First-principles data

Compound  Space group  Theory  Result
Ba4TeSe3  Pmmm, No. 47  r2SCAN+rVV10  average vibrational frequency of the barium atoms 85 cm^-1; average vibrational frequency of the tellurium atoms 92 cm^-1; average vibrational frequency of the selenium atoms 104 cm^-1
divanadium pentoxide  Cc, No. 9  r2SCAN meta-GGA  average vibrational frequency of the vanadium atoms 373 cm^-1; average vibrational frequency of the oxygen atoms 429 cm^-1
CsDyCdTe3  Cmcm, No. 63  r2SCAN+rVV10  average vibrational frequency of the cesium atoms 53 cm^-1; average vibrational frequency of the dysprosium atoms 87 cm^-1; average vibrational frequency of the cadmium atoms 100 cm^-1; average vibrational frequency of the tellurium atoms 98 cm^-1
trisodium hexachlororhodate  P-31c, No. 163  r2SCAN meta-GGA  average vibrational frequency of the sodium atoms 152 cm^-1; average vibrational frequency of the rhodium atoms 198 cm^-1; average vibrational frequency of the chlorine atoms 178 cm^-1
Bi2Ge3Se6  R3m  r2SCAN+rVV10  average vibrational frequency of the bismuth atoms 74 cm^-1; average vibrational frequency of the germanium atoms 123 cm^-1; average vibrational frequency of the selenium atoms 120 cm^-1
Cu2HgSnTe3Se  Cm, No. 8  r2SCAN+rVV10  average vibrational frequency of the copper atoms 122 cm^-1; average vibrational frequency of the mercury atoms 60 cm^-1; average vibrational frequency of the tin atoms 129 cm^-1; average vibrational frequency of the tellurium atoms 114 cm^-1; average vibrational frequency of the selenium atoms 147 cm^-1
CuNiFeF6  P42nm, No. 102  r2SCAN+U  centroid of the phonon DOS 262 cm^-1; Debye characteristic temperature from the first moment of the phonon spectrum 502 K; max. phononic bandgap width 0 cm^-1; zero-point energy 48.6 meV atom⁻¹; constant-volume specific heat (Cv, 298 K) 0.662 kJ/(kg K)
La2MgPdO6  R-3, No. 148  r2SCAN meta-GGA  average vibrational frequency of the lanthanum atoms 125 cm^-1; average vibrational frequency of the magnesium atoms 354 cm^-1; average vibrational frequency of the palladium atoms 277 cm^-1; average vibrational frequency of the oxygen atoms 399 cm^-1
barium disulfide  I4/mcm, No. 140  r2SCAN+rVV10  average vibrational frequency of the barium atoms 89 cm^-1; average vibrational frequency of the sulfur atoms 208 cm^-1
SrCuO2(O2)  P-1  r2SCAN meta-GGA  average vibrational frequency of the strontium atoms 132 cm^-1; average vibrational frequency of the copper atoms 269 cm^-1; average vibrational frequency of the oxygen atoms 423 cm^-1
niobium triselenide  P21/m, No. 11  r2SCAN+rVV10  average vibrational frequency of the niobium atoms 196 cm^-1; average vibrational frequency of the selenium atoms 161 cm^-1
L12 FePt3  Pm-3m  r2SCAN meta-GGA  average vibrational frequency of the iron atoms 173 cm^-1; average vibrational frequency of the platinum atoms 122 cm^-1
orthorhombic calcium metagermanate perovskite  -  r2SCAN meta-GGA  average vibrational frequency of the calcium atoms 228 cm^-1; average vibrational frequency of the germanium atoms 277 cm^-1; average vibrational frequency of the oxygen atoms 445 cm^-1
α-mercury(II) sulfide  -  r2SCAN+rVV10  average vibrational frequency of the mercury atoms 70 cm^-1; average vibrational frequency of the sulfur atoms 238 cm^-1
SiSeS  P21/c, No. 14  r2SCAN+rVV10  average vibrational frequency of the silicon atoms 381 cm^-1; average vibrational frequency of the selenium atoms 147 cm^-1; average vibrational frequency of the sulfur atoms 259 cm^-1
SrGa3(BO3)4  R32, No. 155  r2SCAN meta-GGA  centroid of the phonon DOS 507 cm^-1; Debye characteristic temperature from the first moment of the phonon spectrum 973 K; max. phononic bandgap width 159 cm^-1; zero-point energy 94.4 meV atom⁻¹; constant-volume specific heat (Cv, 298 K) 0.606 kJ/(kg K)